bridgmanite (magnesium metasilicate), +0.75% uniaxial strain along [100] by GGA-PBEsol => hole mass (harmonic mean over directions) 1.397 m_e, energy relative to the unstrained cell 0.571 meV/atom, uniaxial stress, positive in tension 3.363 GPa